Computed values

When rhenium dinitride (ReN2) [P21/c, no. 14] is calculated with DFT-r2SCAN, the bulk modulus is 408 GPa.
When SrNi6Ge4 [P-6m2, no. 187] is calculated with DFT-r2SCAN, the bulk modulus is 144 GPa.
We ran r²SCAN+U on InWO4 [Cmmm, no. 65] and found that its bulk modulus is 214 GPa.
When cadmium telluromolybdate (CdMoTeO6) [P-421m, no. 113] is calculated with r²SCAN+rVV10, the bulk modulus is 68 GPa.
We ran DFT-r2SCAN on RuSi64 [P-43m, no. 215] and found that its bulk modulus is 98 GPa.
We ran DFT-r2SCAN on Ta3NbMn4 [Pmmm] and found that its bulk modulus is 249 GPa.
We ran DFT-r2SCAN on Y3Cu2Zn [P4/mmm, no. 123] and found that its bulk modulus is 72 GPa.
We ran r²SCAN+rVV10 on Ba2HfSeS3 [Immm, no. 71] and found that its bulk modulus is 61 GPa.
When CuSbSe [Pnma, no. 62] is calculated with DFT-r2SCAN, the bulk modulus is 58 GPa.
We ran DFT-r2SCAN on Ca8GaGe2 [C2/m, no. 12] and found that its bulk modulus is 28 GPa.
We ran DFT-r2SCAN on Sc2MnCuGa4 [Amm2, no. 38] and found that its bulk modulus is 95 GPa.
We ran DFT-r2SCAN on Mg7Si2O8(OH)6 [P63] and found that its bulk modulus is 105 GPa.
We ran DFT-r2SCAN on HfNiP [P-6m2, no. 187] and found that its bulk modulus is 194 GPa.
We ran DFT-r2SCAN on Y8GaSe4S3 [R-3m, no. 166] and found that its bulk modulus is 82 GPa.
When MoCrRh6 [P4/mmm, no. 123] is calculated with DFT-r2SCAN, the bulk modulus is 262 GPa.
When Cr2TiSe6 [C2/m, no. 12] is calculated with r²SCAN+rVV10, the bulk modulus is 40 GPa.
When BaAg2Au [R3m, no. 160] is calculated with DFT-r2SCAN, the bulk modulus is 48 GPa.
We ran DFT-r2SCAN on Co3CdN [Pm-3m, no. 221] and found that its bulk modulus is 200 GPa.
We ran r²SCAN+rVV10 on Pt2SnS6 [C2/m, no. 12] and found that its bulk modulus is 45 GPa.
We ran r²SCAN+U on NiReF6 [R-3] and found that its bulk modulus is 36 GPa.
We ran DFT-r2SCAN on RhCu3Al6 [P3m1] and found that its bulk modulus is 127 GPa.
We ran r²SCAN+rVV10 on C16H20Gd2O20S2 [P-1, no. 2] and found that its bulk modulus is 29 GPa.
When Ag2Zn(CO3)2 [R-3, no. 148] is calculated with DFT-r2SCAN, the bulk modulus is 99 GPa.
We ran DFT-r2SCAN on NaCl-type praseodymium mononitride and found that its bulk modulus is 142 GPa.